Task: estimate the hybrid DFT (HSE06) result for low-density amorphous InGaZnO₄ (5.24 g/cm³) with one O atom replaced by F (at an O site originally bonded to Ga at 1.83 Å, Zn at 1.98 Å, In at 2.05 Å) (remark: a learned potential made the glass; not checked against measurements; one site in one model).
Answer: Fermi level, counted upwards from the conduction band minimum, at which the ion takes two electrons and parts into a neutral O vacancy and a distant ion (charge +1) 0.20 eV

Q: What does hybrid DFT (HSE06) give for F on O's site in amorphous In-Ga-Zn oxide (In:Ga:Zn = 3:2:1) (at an O site originally bonded to Ga at 1.87 Å, Zn at 2.04 Å, Zn at 2.09 Å, In at 2.10 Å) (remark: a learned potential made the glass; not checked against measurements; one site in one model; includes a lasting rearrangement of the glass)?
A: The Fermi level, counted upwards from the conduction band minimum, at which the ion takes two electrons and parts into a neutral O vacancy and a distant ion (charge +1) is 0.68 eV.

Q: What does DD-PBE0 give for the fluorine-on-oxygen substitutional defect in amorphous indium-gallium-zinc oxide (In:Ga:Zn molar ratio of 2:3:1) (at an O site originally bonded to Ga at 1.88 Å, Ga at 2.02 Å, Zn at 2.12 Å, In at 2.22 Å) (remark: a learned potential made the glass; not checked against measurements; one site in one model; includes a lasting rearrangement of the glass)?
A: The Fermi level, counted upwards from the conduction band minimum, at which the ion takes two electrons and parts into a neutral O vacancy and a distant ion (charge +1) is 0.35 eV.

Q: What does DD-PBE0 give for the Cl-for-O substitution in amorphous In-Zn oxide with 5 In to every 1 Zn (at an O site originally bonded to Zn at 1.93 Å, In at 2.10 Å, In at 2.14 Å) (remark: a learned potential made the glass; not checked against measurements; one site in one model; a lower form exists)?
A: The Fermi level, counted upwards from the conduction band minimum, at which the ion takes two electrons and parts into a neutral O vacancy and a distant ion (charge +1) is 0.60 eV.

Task: estimate the HSE06 (relaxed in HSE06) result for F on O's site in amorphous In-Ga-Zn oxide (In:Ga:Zn = 1:1:4) (at an O site originally bonded to Ga at 1.82 Å, Zn at 1.90 Å, Zn at 1.94 Å) (remark: a learned potential made the glass; not checked against measurements; one site in one model).
Answer: Fermi level, counted upwards from the conduction band minimum, at which the ion takes two electrons and parts into a neutral O vacancy and a distant ion (charge +1) 0.53 eV

Q: What does HISS give for the fluorine-on-oxygen substitutional defect in amorphous indium-gallium-zinc oxide (In:Ga:Zn molar ratio of 3:1:2) (at an O site originally bonded to Ga at 1.85 Å, Zn at 2.02 Å, Zn at 2.05 Å, In at 2.11 Å) (remark: a learned potential made the glass; not checked against measurements; one site in one model)?
A: The Fermi level, counted upwards from the conduction band minimum, at which the ion takes two electrons and parts into a neutral O vacancy and a distant ion (charge +1) is 0.29 eV.

Task: estimate the hybrid DFT (HSE06) result for the chlorine-on-oxygen substitutional defect in amorphous indium-gallium-zinc oxide (In:Ga:Zn molar ratio of 1:3:6) (at an O site originally bonded to Ga at 1.82 Å, Ga at 1.83 Å, Zn at 1.98 Å) (remark: a learned potential made the glass; not checked against measurements; one site in one model; includes a lasting rearrangement of the glass).
Answer: Fermi level, counted upwards from the conduction band minimum, at which the ion takes two electrons and parts into a neutral O vacancy and a distant ion (charge +1) -0.07 eV

Task: estimate the DD-PBE0 result for Cl on O's site in amorphous In-Ga-Zn oxide (In:Ga:Zn = 1:4:1) (at an O site originally bonded to Ga at 1.91 Å, Zn at 1.92 Å, In at 2.44 Å) (remark: a learned potential made the glass; not checked against measurements; one site in one model).
Answer: Fermi level, counted upwards from the conduction band minimum, at which the ion takes two electrons and parts into a neutral O vacancy and a distant ion (charge +1) 0.22 eV

Task: estimate the HISS result for Cl on O's site in amorphous In-Ga-Zn oxide (In:Ga:Zn = 1:2:1) (at an O site originally bonded to Ga at 1.95 Å, Ga at 1.98 Å, Zn at 2.03 Å, In at 2.16 Å) (remark: a learned potential made the glass; not checked against measurements; one site in one model; may include the glass's own relaxation).
Answer: Fermi level, counted upwards from the conduction band minimum, at which the ion takes two electrons and parts into a neutral O vacancy and a distant ion (charge +1) 0.28 eV

Q: What does hybrid DFT (HSE06) give for the fluorine-on-oxygen substitutional defect in amorphous indium-gallium-zinc oxide (In:Ga:Zn molar ratio of 5:1:3) (at an O site originally bonded to Ga at 1.88 Å, In at 2.16 Å, In at 2.18 Å, In at 2.23 Å) (remark: a learned potential made the glass; not checked against measurements; one site in one model)?
A: The Fermi level, counted upwards from the conduction band minimum, at which the ion takes two electrons and parts into a neutral O vacancy and a distant ion (charge +1) is 1.05 eV.

Q: What does HISS give for the Cl-for-O substitution in amorphous In-Ga oxide with 1 In to every 1 Ga (at an O site originally bonded to Ga at 1.84 Å, Ga at 1.86 Å, In at 2.08 Å) (remark: a learned potential made the glass; not checked against measurements; one site in one model; a lower form exists; includes a lasting rearrangement of the glass)?
A: The Fermi level, counted upwards from the conduction band minimum, at which the ion takes two electrons and parts into a neutral O vacancy and a distant ion (charge +1) is 0.31 eV.

Task: estimate the hybrid DFT (HSE06) result for F on O's site in amorphous In-Ga-Zn oxide (In:Ga:Zn = 3:1:1) (at an O site originally bonded to In at 2.10 Å, In at 2.18 Å, In at 2.23 Å, In at 2.40 Å) (remark: a learned potential made the glass; not checked against measurements; one site in one model; includes a lasting rearrangement of the glass).
Answer: Fermi level, counted upwards from the conduction band minimum, at which the ion takes two electrons and parts into a neutral O vacancy and a distant ion (charge +1) 0.95 eV